Computed values

1. (100) CoAuAs2S2 surface (P21), 11.8 Å thick film: PBEsol E_vac − EF 4.71 eV
2. (010) Ta3CN2 surface (Amm2), 18.3 Å thick film: PBEsol E_vac − EF 4.47 eV
3. Ni3In2Bi2 (C2/m), (001) surface, 15.4 Å film: PBE E_vac − EF 3.83 eV
4. (10-10) Mo3CrN4 surface (P-3m1), 7.4 Å thick film: PBE (remark: doubtful) E_vac − EF 4.68 eV
5. (001) Ni3Sn4 surface (C2/m), 15.0 Å thick film: PBEsol E_vac − EF 4.38 eV
6. NbS2 (R-3m), two-dimensional crystal, 1L: PBE+D3(BJ) E_vac − EF 5.28 eV
7. NbSSe, sheet: PBE (remark: doubtful) E_vac − EF 5.94 eV
8. (001) B20 MnSi surface, 8.9 Å thick film: BLYP E_vac − EF 3.72 eV
9. (100) W3GeSi5 surface (Fmm2), 4.6 Å thick film: PBEsol E_vac − EF 4.64 eV
10. NbW2S3Se3, neutral Se vacancy defect (next to 3 W) in a sheet, calculated in a cell of 27 atoms: r2SCAN+SOC (remark: doubtful) E_vac − EF 5.61 eV
11. (100) LiSc surface (P4/nmm), 4.8 Å thick film: r2SCAN E_vac − EF 2.92 eV
12. NiAs, (10-10)-cut slab, film thickness ~9 Å: LDA E_vac − EF 5.11 eV
13. (100) D023 ZrAl3 surface (I4/mmm), 4.0 Å thick film: PBEsol E_vac − EF 3.99 eV; vs measured: ZrAl3 (phase not stated): work function 3.31 eV (1400 K, approximate)
14. (111) L12 FeNi3 surface, 4.0 Å thick film: PBEsol E_vac − EF 5.11 eV
15. (100) LaBC surface (I4mm), 6.0 Å thick film: LDA+SOC E_vac − EF 3.68 eV
16. NbMn, (010)-cut slab, approximately 11 Å thick, {110} in cubic notation, with iron replacing the outermost manganese: PBE E_vac − EF 4.24 eV